DFT results

[RPBE-D3//r2SCAN+rVV10] CoCp(CO)2 adsorbed on hydroxylated wurtzite ZnO(0001), with 5.6 bridging OH per nm², coverage 0.92 per nm², intact (remark: not checked against measurements; the slab has an unscreened polarization field; a bond of the surface opens): E_slab+ads − E_slab − E_ads,free = -1.56 eV
[ωB97X-D3(BJ)] the gas-phase protolysis Pt(acac)2 + CH3CH(CH3)OH → Pt(CH3CH(CH3)O)(acac) + Hacac, Hacac: acetylacetone (enol), acac: acetylacetonate: entropy of activation at 298 K and 1 bar (singlet pathway, from separated reactants) = -171.9 J/(mol K), ΔZPE‡ (singlet, relative to separated reactants) = -7.3 kJ/mol
[r2SCAN meta-GGA] amorphous indium gallium zinc oxide with an atomic ratio of In:Ga:Zn = 2:1:3, In atom (bonded to 5 O; to 6 O without the defect; 2.21 Å from the defect) at an O vacancy (charge +2; the missing O was bonded to 3 In and 1 Ga; nearest metals In at 2.2 Å, In at 2.3 Å, In at 2.5 Å, Ga at 2.6 Å and Ga at 3.1 Å) (remark: such values missed their lab check, which had only other elements; a learned potential made the glass): quadrupole coupling constant C_Q of ¹¹⁵In = 220 MHz, electric-field-gradient (EFG) asymmetry η = 0.46
[optB88-vdW//rev-vdW-DF2] RhH(PF3)4(ads) → Rh(PF3)4(ads) + H(ads) on Rh(111) at a CO precoverage of 5.7 nm⁻², slab area 1.57 × 10⁻¹⁴ cm² per cell (remark: the same calculation in rev-vdW-DF2 missed its lab check on clean surfaces' barriers; any barrier to entering the layer is left out): TS energy vs. gas-phase reactant = -1.16 eV
[HSE06 hybrid DFT] beta-N4Si3, Ag in an interstitial position (Ag_i), charge -2, spin 1/2, about Cs symmetry, nucleus: Si with 4 N at 1.69 to 1.75 Å, 3.2 Å from the atom with the most spin, mean of 2 alike (remark: this charge is never the stable one; the isotropic part lacks core polarization): isotropic hyperfine constant a(²⁹Si) = -33.4 MHz, A_dip(²⁹Si) (A∥ = A_iso + 2A_dip) = -1.97 MHz
[r2SCAN meta-GGA] a Si vacancy with added H near the interface of HfSiO4 on Si(001), 3.1 Å into the Si from interface 1, the upper (001) face of Si against HfSiO4 (remark: one site in one model; includes a wider rearrangement of the stack; the defect moves or rebonds away from this site; its depth differs with its charge; not checked against measurements): binding energy referenced to interstitial hydrogen 7.9 Å inside the silicon (positive when bound, Fermi level at the silicon valence band edge) = 0.85 eV
[RPBE//rev-vdW-DF2] the reaction CH3CH(CH2)NCHCHNCH(CH3)CH3* → CH3CH(CH3)NCHCHNC(CH2)CH3* + H* on Al-terminated NiAl(100) (remark: not checked against measurements): reaction energy at infinite separation of the adsorbed species = 0.21 eV
[rev-vdW-DF2//r2SCAN+rVV10] Ge(111):H (1 H per top Ge), etch step (*Ge)GeHCl2 → *GeCl + GeHCl(g) (GeHCl leaving), simulation box with 1.25 nm² in-plane area (remark: not checked against measurements): reaction energy with the products still on the surface, before desorption = 0.96 eV
[r2SCAN meta-GGA] amorphous Ga-Zn oxide (Ga:Zn = 1:2), O atom (bonded to 1 Ga and 3 Zn; 3.34 Å from the defect) at interstitial H (charge +1; as a hydroxyl; nearest metals Zn at 2.5 Å, Ga at 2.5 Å, Zn at 2.6 Å, Zn at 2.9 Å and Zn at 3.1 Å) (remark: such values missed their lab check; a learned potential made the glass): ¹⁷O quadrupole coupling constant (C_Q) = -2.65 MHz, electric-field-gradient (EFG) asymmetry η = 0.27
[HSE06 on r2SCAN geometries] amorphous-phase Ga2O3, Ga atom (neighbours O at 1.81, 1.82 and 1.83 Å; H at 1.68 Å; nearest metal Ga at 2.96 Å; 1.68 Å from the defect) at an O vacancy holding one H (charge +1; as H on metal; the missing O was bonded to 3 Ga; nearest metals Ga at 1.9 Å, Ga at 1.9 Å, Ga at 2.2 Å, Ga at 3.2 Å and Ga at 3.4 Å) (remark: such values missed their lab check; a learned potential made the glass): C_Q (e²qQ/h) of ⁷¹Ga = 20.6 MHz, electric-field-gradient (EFG) asymmetry η = 0.55
[PBEsol on r2SCAN geometries] CHf [Fm-3m], solute Pt atoms, chemical potentials bounded by the elemental phases or spontaneous vacancy formation, competing compounds not considered (remark: the same calculation in r2SCAN missed its lab check): Q (V_C mechanism, equilibrium, Hf-rich, from the most stable site) = 3.64 eV, equilibrium activation energy for diffusion by the C vacancy mechanism, relative to its most stable site (C-rich limit) = 5.86 eV
[optB88-vdW//rev-vdW-DF2] conversion of adsorbed Ru(cymene)(chd) into adsorbed Ru(cyclo[C(C(CH3)2)CHCHC(CH3)CHCH])(chd) and adsorbed H on Ru(0001) precovered with 5.7 CO per square nanometre, 1.59 nm² cell, chd: 1,3-cyclohexadiene, cymene: p-cymene (remark: the same calculation in rev-vdW-DF2 missed its lab check on clean surfaces' barriers): transition-state energy relative to the adsorbed reactant = 0.68 eV, ΔE_a,app (covered − clean), with gas-phase reference states = 0.04 eV
[GGA-PBEsol] Ti segregated to the coincidence interface between Cu(111) and Mo(110), solute coverage 1 atom per 1.11 nm², 10:8 coincidence cell, 5.3° rotation, Mo strained 0.3% and -1.7% (remark: not checked against measurements; an idealized interface, with no sites tried inside the Mo): energy change on moving the solute from a substitutional site in bulk Cu to the most stable segregation site = -0.49 eV
[rev-vdW-DF2] rutile SnO2, clean (110) surface, ordered monolayer of the carboxylic acid C5H10O2 (R-COOH → RCOO* + H*, R = butyl, H* on a surface anion), grafting density 2.33 molecules/nm², 1 per simulation cell (remark: this kind of calculation missed its lab check; sensitive to the slab's thickness): film thickness from the topmost atom of the uncoated substrate to the topmost atom of the monolayer, ignoring hydrogen = 3.0 Å
[LAK on r2SCAN geometries] indium zinc oxide (amorphous, 5 In per 1 Zn), In atom (bonded to 5 O; 3.83 Å from the defect) at an O vacancy (charge 0; the missing O was bonded to 1 In and 2 Zn; nearest metals Zn at 1.6 Å, Zn at 1.6 Å, In at 1.8 Å, In at 3.1 Å and In at 3.6 Å) (remark: such values missed their lab check, which had only other elements; a learned potential made the glass; the sign means little, as η is near 1): quadrupole coupling constant C_Q of ¹¹⁵In = 149 MHz
[HSE06 ΔSCF on r2SCAN+rVV10 geometries] hydrogen-passivated Si0.5Ge0.5(100)-2×1 surface (one H on each dimer atom), C atom (in C2H6Ga; bonded to 3 H and Ga; one of 2 alike) of the adsorbed product of the step Si-H* + GaMe3 → Si-GaMe2* + CH4, θ = 0.82 nm⁻² (remark: not checked against measurements; one random arrangement of the alloy; the product may have lower forms): C 1s XPS chemical shift vs. gas-phase Ga(CH3)3 (C bonded to 3 H and Ga) = -1.04 eV
[HSE06 hybrid DFT] α-Al2O3 [R-3c], Ge on Al's site next to Hf on Al's site, charge +1, spin 1/2, about C3 symmetry, nucleus: O with 2 Al at 1.83 Å and 1 Hf at 2.06 Å, 2.34 Å from the atom with the most spin, mean of 3 alike (remark: this charge is never the stable one): p-orbital spin population in the atom's PAW sphere = 0.087 electrons
[r2SCAN meta-GGA] tetragonal (P42/nmc) Hf0.5Zr0.5O2 with Zn on 3.12% of the cation sites and compensating vacancies on 1.56% of the O sites, clamped to the polar phase's (001) plane at +2% biaxial strain, in its own lowest orientation, one quasi-random Zr16Hf15ZnO63 cell (remark: the same calculation in r2SCAN+rVV10 missed its lab check; the tetragonal cell is distorted, and is tetragonal only on average): relative energy with respect to the ferroelectric Pca2_1 film = 24.9 meV per formula unit
[RPBE//rev-vdW-DF2] *CH2C(C)CC → *CHC(C)CC + *H on the Al/Ru-terminated RuAl(110) facet (remark: not checked against measurements): reaction energy at infinite separation of the adsorbed species = 0.80 eV
[ωB97M-V//ωB97X-D3(BJ)] isolated-molecule reaction NbCl5(thf) + e⁻ → [NbCl4(thf)]⁺ + Cl + 2 e⁻, thf: tetrahydrofuran (remark: not checked against measurements): thermodynamic energy threshold E_thr at 0 K = 10.00 eV
[RPBE//rev-vdW-DF2] CH3OH* → CH3* + OH* on Ir(211) precovered with 12.8 F atoms/nm², slab area 1.09 × 10⁻¹⁴ cm² per cell (remark: not checked against measurements; the layer rearranges into a higher form than its reference, and a lower one may exist): reaction energy at infinite separation of the adsorbed species = 1.69 eV
[HSE06 (relaxed in HSE06)] N_O defect in a-Ga-Zn-O (Ga/Zn = 2/1), mean of the values at the individual sites (remark: a learned potential made the glass; not checked against measurements, and a related check on crystals missed; the RPA puts such levels lower in energy): charge-state transition level (+/-) under the CBM = 1.45 eV
[ωB97M-V/SMD//B3LYP-D4] the aqueous oxidation of the Ge-Si bond of Ge(SiH3)3-SiH3 (a cluster model of SiGe) by H2O2 with F⁻, 3 further explicit waters, etchant at 1 mol/L, its parts already together, multistep oxidation (remark: this method missed its lab check; the change with temperature is unreliable; ωB97M-V's barriers for Ge and SiGe are far above those from measured etch rates): Gibbs free energy barrier at 80 °C (largest rise from the reactants or any preceding minimum) = 91.2 kJ/mol, log10 of the pseudo-first-order Eyring rate constant per bond in s⁻¹ at 80 °C and 1 mol/L preassociated etchant = -0.6
[r2SCAN+rVV10] polar orthorhombic (Pca21) HfO2 with Y on 12.5% of the cation sites and Mo on 6.25% of the cation sites, stress-free, one quasi-random Hf26Y4Mo2O64 cell, uniform polarization reversal with the polar and spacer layers swapping roles: average relative displacement of anions and cations on polarization reversal = 0.521 Å, path-averaged effective charge of an anion = -1.95 e
[ωB97X-D3(BJ)] gaseous Nb(NH2)4F: electric dipole magnitude = 3.08 D
[RPBE on r2SCAN geometries] NV [P-6m2], Hf dopant on a vanadium site (Hf_V), chemical potentials bounded by the elemental phases or spontaneous vacancy formation, competing compounds not considered (remark: not checked against measurements): dissolution energy of Hf from bulk Hf (V-rich) = 0.93 eV, dissolution energy of Hf from bulk Hf (N-rich) = -1.02 eV
[PBEsol ΔSCF on r2SCAN geometries] bixbyite In2O3, Mo–Al complex (MoIn–AlIn), charge +3, on the In site with 6 O at 2.18 Å and the In site with 6 O at 2.13 to 2.23 Å, atom: Mo with 6 O at 1.82 to 2.18 Å, part of the defect (remark: such values missed their lab check, which had only other elements; less sure, as charge may have moved towards the hole): Mo 3d binding energy minus that of molybdenum substituting for indium in charge state +3 = -0.08 eV
[r2SCAN meta-GGA] gallium zinc oxide (amorphous, 1 Ga per 5 Zn), O atom (neighbours Zn at 1.88 Å (which has 4 O), Zn at 1.89 Å (3 O), Zn at 1.95 Å (4 O), Zn at 2.09 Å (5 O); 2.82 Å from the defect) at interstitial H (charge -1; as H on metal; nearest metals Zn at 1.6 Å, Zn at 1.8 Å, Zn at 3.0 Å, Zn at 3.0 Å and Zn at 3.2 Å) (remark: such values missed their lab check; a learned potential made the glass; usually not the lowest form at this charge): ¹⁷O quadrupole coupling constant (C_Q) = 1.18 MHz, electric-field-gradient (EFG) asymmetry η = 0.53
[RPBE//rev-vdW-DF2] reaction Cu(hfac)2(g) + Al(CH3CH(CH2)CH3)3(g) → CuAl(s) + 2 Hhfac(g) + 1/2 CH3CH(CH3)CH3(g) + 5/2 CH3C(CH2)CH3(g), Hhfac: hexafluoroacetylacetone (enol), hfac: hexafluoroacetylacetonate (remark: this method missed its lab check, putting depositions too far uphill): electronic energy of reaction = -0.69 eV, Gibbs reaction energy at 200 °C, all gases at 1 bar each = -3.24 eV, Gibbs reaction energy at 300 °C, all gases at 1 bar each = -3.73 eV, Gibbs reaction energy at 400 °C, all gases at 1 bar each = -4.21 eV
[HSE06 on r2SCAN geometries] amorphous In-Ga oxide (In:Ga = 1:2), O atom (bonded to 1 In and 2 Ga; 1.68 Å from the defect) at interstitial H (charge +1; as a hydroxyl; nearest metals Ga at 2.5 Å, Ga at 2.6 Å, Ga at 2.8 Å, Ga at 2.9 Å and In at 3.1 Å) (remark: such values missed their lab check; a learned potential made the glass; includes a lasting rearrangement of the glass): ¹⁷O quadrupole coupling constant (C_Q) = -3.99 MHz
[GGA-PBEsol] amorphous SiO2 surface model (OH coverage = 4.1 nm⁻²), band of the symmetric Ru-C stretch of CH bonded to two C and Ru (mixed with the Ru-O stretch of OH bonded to Ru and Si; one mode per cell) at the reacting site before the step O-H* + O-Ru(C5H5)* → (O)2Ru* + CpH (earlier: RuCp2 binds at O-H and loses Cp as CpH), computational cell 1.5 nm² in area (remark: not checked against measurements; one small patch, and a learned potential made the glass; less sure, as it couples to atoms that were held): out-of-plane IR intensity per cell = 1.3 km/mol
[optB88-vdW//rev-vdW-DF2] Zr(N(CH3)2)2 adsorbed on Al-terminated D023-ZrAl3(110) (remark: the same calculation in rev-vdW-DF2 missed its lab check): formation energy referenced to solid Zr and gas-phase CH4, NH3 and H2 = 0.96 eV